DFT results

At the DFT (LDA) level, PdNiSi2 in Pmc2_1 shows a density of states within about 0.4 eV of the Fermi energy of 0.271 states/eV per atom.